Relaxed structures from a DFT study of the recoil ejection of SiCl2 from the surface of a rearranged form of amorphous SiO2 with free OH, then modified (added HCl: 4.1 per nm²)

They can include metastable forms, forms that only their symmetry keeps from distorting, and reference structures, such as a clean host or a free molecule. Many lattices were held, and may come from another functional. Learned potentials proposed many of the starting structures, and made any amorphous part.

A slab (6 Cl, 14 H, 58 O and 29 Si atoms), relaxed in r2SCAN with the first 34 atoms held:
107
Lattice="12.0481 0 0 -0.1842 12.0409 0 0 0 25.8" pbc="T T F"
H 6.495 8.504 2
H 1.397 2.37 2.221
H 5.891 4.253 2.189
H 11.44 11.547 2.235
O 0.269 11.591 2.618
O 0.771 2.226 2.933
O 8.161 3.645 3.092
H 10.633 4.226 3.212
Si 6.606 3.958 3.436
Si 6.571 8.685 3.449
Si 0.771 0.764 3.654
O 7.192 10.182 3.743
H 2.94 4.14 3.884
Si 9.444 3.98 4.027
O 5.941 2.668 4.147
O 7.549 7.546 4.092
O 5.076 8.57 4.086
O 2.237 0.405 4.21
O 6.488 5.182 4.481
O 9.145 0.083 4.704
O 11.695 0.874 4.784
O 9.067 5.368 4.81
O 3.884 10.753 4.875
O 9.703 2.679 4.951
Si 7.654 6.183 4.968
Si 7.948 10.878 5.001
Si 3.326 0.06 5.346
Si 10.2 1.178 5.301
Si 4.285 9.267 5.312
O 8.806 9.659 5.647
O 2.968 8.441 5.835
O 6.863 11.426 6.101
O 5.329 9.28 6.562
O 2.308 11.819 6.685
Si 2.904 4.267 5.339
O 4.44 1.175 5.64
Si 5.303 2.532 5.631
O 2.772 5.836 5.676
O 1.699 3.402 6.018
O 4.304 3.751 5.968
O 7.364 6.442 6.533
O 6.486 2.593 6.715
Si 2.845 7.072 6.689
O 10.257 1.101 6.925
Si 9.159 9.539 7.258
Si 1.186 3.196 7.55
O 11.613 3.244 7.558
O 4.197 7.072 7.608
O 10.64 10.057 7.637
O 1.565 6.979 7.68
O 9.044 8.01 7.742
Si 7.013 11.55 7.715
O 8.889 3.207 7.764
Si 10.291 2.388 7.932
Si 5.078 8.404 7.934
Si 7.447 2.487 7.998
Si 7.754 7.063 7.968
O 8.068 10.398 8.114
Si 2.068 0.229 8.166
O 7.788 0.921 8.214
O 1.777 1.825 8.182
O 1.744 4.438 8.424
O 5.572 11.453 8.422
O 6.494 7.938 8.518
O 0.551 11.501 8.595
Si 1.411 5.938 8.928
O 4.235 9.333 8.98
Si 11.359 10.569 8.995
O 8.098 5.955 9.072
O 3.081 11.821 9.17
O 6.696 3.057 9.299
Si 4.394 10.907 9.371
O 10.402 1.977 9.481
O -0.072 6.023 9.549
O 11.849 9.32 9.892
O 10.339 11.426 9.908
H 3.389 6.198 10.08
O 2.435 6.35 10.132
Si 10.458 0.831 10.611
Si 8.261 5.967 10.697
Si 6.504 3.439 10.85
H 2.327 7.961 10.881
O 9.82 5.746 11.045
Cl 4.544 3.86 11.127
Si 11.393 6.032 11.072
O 7.422 4.691 11.244
O 2.001 8.792 11.289
Si 0.391 8.869 11.331
Cl 4.924 11.014 11.319
O 7.748 7.327 11.378
O 9.108 0.85 11.501
O 11.77 1.214 11.487
O 4.933 7.427 11.465
H 6.78 7.455 11.46
H 4.59 8.334 11.473
O 11.753 7.461 11.73
O 6.885 2.21 11.828
H 11.943 3.985 11.935
O 0.116 4.924 11.991
H 0.062 0.56 12.111
H 4.469 6.974 12.191
Si 8.141 1.532 12.583
Cl -0.104 10.212 12.784
H 1.649 5.479 12.922
Cl 9.178 2.936 13.624
Cl 2.623 5.926 13.663
Cl 7.456 0.144 13.871
